Pb2Sc5Zr2N6 [P6_3/mmc] by r²SCAN+rVV10 => elastic shear modulus 92 GPa, tensile modulus 222 GPa